Computed values

Q: What does r²SCAN shifted to the HSE06 gap give for orthorhombic La2WO6 (space group P212121, No. 19)?
A: The refractive index n_a at 589 nm is 2.15, the real part of the refractive index for E ∥ b at 589 nm is 2.11 and the refractive index n_c at 589 nm is 2.13.

Task: estimate the r²SCAN+rVV10 shifted to the HSE06 gap result for orthorhombic chlorine (space group Cmce, No. 64).
Answer: refractive index n_a at 589 nm 1.58, real part of the refractive index for E ∥ b at 589 nm 1.95 and refractive index n_c at 589 nm 2.40

Task: estimate the r²SCAN+U shifted to the HSE06 gap result for orthorhombic Tl2FeSnF6 (space group Pmmn, No. 59).
Answer: refractive index n_a at 589 nm 1.95, real part of the refractive index for E ∥ b at 589 nm 1.93 and refractive index n_c at 589 nm 1.85

Q: What does r²SCAN shifted to the HSE06 gap give for Cu3VSe2S2 (space group Cmm2)?
A: The refractive index n_a at 589 nm is 3.34, the real part of the refractive index for E ∥ b at 589 nm is 3.24 and the refractive index n_c at 589 nm is 3.26.